[HSE06+D3(BJ)] VCl2 (C2/m): largest spin moment on one atom = 2.596 μB